| Formula | Space group | Theory | Result |
|---|---|---|---|
| tetragonal Rh₂YB₂C | #139 | linear response in PBEsol | electron-phonon coupling λ 0.36 |
| hexagonal Ir₃TmB₂ | #191 | r2SCAN, Reuss's bound at 300 K | Reuss bulk modulus at 300 K by r2SCAN 257.6 GPa |
| Ca2NiIrN2 | I4/mmm | r2SCAN+rVV10 | net moment 0.00 μB per atom |
| Ba2ZrSi2O8 | P4bm | r2SCAN | computed least direct gap 5.12 eV |